{"compound": "ScSbSe", "space_group": "P4/nmm", "method": "r2SCAN meta-GGA", "C11 [GPa]": 135, "C12 [GPa]": 42.7, "C13 [GPa]": 19.8, "C33 [GPa]": 112, "C44 [GPa]": 25.4, "C66 [GPa]": 65.1}
{"compound": "RbAg3TeSe", "space_group": "C2/m", "method": "r²SCAN+rVV10", "volume [Å³ per atom]": 26.4}